* wurtzite ZnO (P63mc), interstitial K diffusion, path: the lowest for long-range travel within one plane, charge +1: DFT (r2SCAN) (remark: a rival form or path lies close; not checked against measurements) diffusion barrier at -1.5% volume change under isotropic (hydrostatic) strain 0.514 eV, diffusion barrier at +1.5% volume change under isotropic (hydrostatic) strain 0.365 eV, Em at +2% biaxial (001) in-plane strain 0.224 eV, migration energy at -1% strain under uniaxial stress along [100], most favorable orientation 0.472 eV, migration energy at +1% strain under uniaxial stress along [100], most favorable orientation 0.414 eV
* Al3Sc (Pm-3m), interstitial Cl: LAK + defect scattering theory (remark: not checked against measurements; a host atom left its site as it relaxed) Δρ0/c in the dilute limit 24.0 μΩ cm per at.%
* Ir(111)-(2×2) with 0.25 ML of O in fcc sites, P atom (bonded to 3 H, and to Ir of the surface) of intact adsorbed PH3, coverage 0.98 per nm²: RPBE ΔSCF on r2SCAN+rVV10 geometries (remark: its lab check passed, but had no case like this; at best metastable, as a reacted form is lower) binding energy Eb of the phosphorus 2p3/2 level with respect to the Fermi energy after calibration to one experimental line 130.70 eV
* electron-induced dipolar dissociation (DD) of an isolated SrO molecule into Sr⁺ and O⁻: ωB97M-V//ωB97X-D3(BJ) (remark: not checked against measurements) thermodynamic threshold (T = 0 K) 8.30 eV